Sc2NiAl in Pmm2, No. 25 | SCAN+rVV10 | V/N 17.5 A^3/atom
hafnium digermanide in Fddd, No. 70 | LDA (remark: doubtful: it includes the strain energy of another functional's geometry) | formation energy from the elements -0.54 eV per atom